| crystal | case | method | remark | quadrupole coupling C_Q of ¹⁷O [MHz] | field-gradient asymmetry η |
|---|---|---|---|---|---|
| a-InGaZnO<sub>4</sub> (cooling rate 270 K/ps) | O atom (neighbours Ga at 1.77 Å (which has 4 O), Ga at 1.79 Å (4 O); 2.89 Å from the defect) at an O vacancy holding one H (charge -1; as H on metal; the missing O was bonded to 2 In and 2 Ga; nearest metals Ga at 1.8 Å, Ga at 2.3 Å, In at 2.5 Å, Zn at 3.4 Å and In at 3.5 Å) | LAK on r2SCAN geometries | such values missed their lab check; a learned potential made the glass; the structure isn't a minimum in HSE06; it may ionize in a larger cell; metals trap two of the electrons, and in HSE06 such forms are almost never as stable as charge +1; includes a lasting rearrangement of the glass | -5.64 | 0.33 |